Crystal	Space group	System	Method	Result
Ca4BiNTe	Cmcm	at 600 K	r²SCAN+rVV10	lattice contribution to the thermal conductivity 1.7 W m⁻¹ K⁻¹; lattice thermal conductivity κ$_{pure}$ of isotopically pure material 1.7 W m⁻¹ K⁻¹; phonon thermal conductivity for a grain size of 100 nm 1.3 W m⁻¹ K⁻¹; phonon thermal diffusivity D$_{ph}$ 1.1 mm²/s; ρc_v 1.55 MJ/(m³ K); heat-capacity-weighted anharmonic phonon linewidth as a percentage of frequency 5.1
LiHo$_{3}$Ge$_{2}$O$_{8}$F$_{2}$	C2/c	T/K = 300	r2SCAN	lattice thermal conductivity κ$_{L}$ in the a direction 2.6 W m⁻¹ K⁻¹; lattice thermal conductivity along [010] 2.6 W m⁻¹ K⁻¹; κ$_{lat}$ (c axis) 2.8 W m⁻¹ K⁻¹
V$_{2}$OF$_{4}$	C2/c	T/K = 600	r²SCAN+U	lattice contribution to the thermal conductivity 4.1 W m⁻¹ K⁻¹; lattice thermal conductivity κ$_{pure}$ of isotopically pure material 4.1 W m⁻¹ K⁻¹; phonon thermal conductivity for a grain size of 100 nm 3.5 W m⁻¹ K⁻¹; phonon thermal diffusivity D$_{ph}$ 1.2 mm²/s; ρc_v 3.34 MJ/(m³ K); heat-capacity-weighted anharmonic phonon linewidth as a percentage of frequency 3.8
AuInTe2	I-42m	at 300 K	r²SCAN+rVV10	lattice contribution to the thermal conductivity 1.8 W m⁻¹ K⁻¹; lattice thermal conductivity κ$_{pure}$ of isotopically pure material 1.8 W m⁻¹ K⁻¹; phonon thermal conductivity for a grain size of 100 nm 1.3 W m⁻¹ K⁻¹; phonon thermal diffusivity D$_{ph}$ 1.5 mm²/s; ρc_v 1.21 MJ/(m³ K); heat-capacity-weighted anharmonic phonon linewidth as a percentage of frequency 4.1